compound  symmetry  method  theoretical difference between the direct and fundamental band gaps (G0W0+SOC) [eV]
ScInS2  R-3m  G0W0 from r2SCAN (with r2SCAN's spin-orbit coupling added)  1.43